crystal; case; theory; remark; result
a-In–Ga–Zn–O with cation ratio In:Ga:Zn = 1:1:4; 12 Ga atoms, defect-free quenched configuration #6; LAK on r²SCAN geometries; "such values missed their lab check; a learned potential made the glass"; "avg. ⁷¹Ga QCC magnitude (C_Q, all sites) 14.5 MHz; mean abs(C_Q) of ⁷¹Ga (9 sites, Ga–O CN = 4) 14.7 MHz; mean abs(C_Q) of ⁷¹Ga (3 sites, Ga–O CN = 5) 14.0 MHz"
amorphous In-Ga-Zn oxide (In:Ga:Zn = 3:1:1); 14 Ga atoms, defect-free, quenched sample 6; r²SCAN with semicore states; "such values missed their lab check; a learned potential made the glass"; "avg. ⁷¹Ga QCC magnitude (C_Q, all sites) 17.2 MHz; mean abs(C_Q) of ⁷¹Ga (10 sites, Ga–O CN = 4) 17.5 MHz; mean abs(C_Q) of ⁷¹Ga (4 sites, Ga–O CN = 5) 16.5 MHz"
a-In–Ga–Zn–O with cation ratio In:Ga:Zn = 5:1:3; 8 Ga atoms, defect-free quenched configuration #5; LAK on r²SCAN geometries; "such values missed their lab check; a learned potential made the glass"; "avg. ⁷¹Ga QCC magnitude (C_Q, all sites) 11.2 MHz; mean abs(C_Q) of ⁷¹Ga (7 sites, Ga–O CN = 4) 11.2 MHz"
In-Ga-O in the amorphous phase (In:Ga at. ratio 2:1); 24 Ga atoms, defect-free quenched configuration #7; LAK on r²SCAN geometries; "such values missed their lab check; a learned potential made the glass"; "avg. ⁷¹Ga QCC magnitude (C_Q, all sites) 19.5 MHz; mean abs(C_Q) of ⁷¹Ga (14 sites, Ga–O CN = 4) 21.3 MHz; mean abs(C_Q) of ⁷¹Ga (10 sites, Ga–O CN = 5) 16.9 MHz"
a-In–Ga–Zn–O with cation ratio In:Ga:Zn = 4:1:1; 12 Ga atoms, defect-free quenched configuration #7; LAK on r²SCAN geometries; "such values missed their lab check; a learned potential made the glass"; "avg. ⁷¹Ga QCC magnitude (C_Q, all sites) 15.7 MHz; mean abs(C_Q) of ⁷¹Ga (9 sites, Ga–O CN = 4) 15.3 MHz; mean abs(C_Q) of ⁷¹Ga (3 sites, Ga–O CN = 5) 17.0 MHz"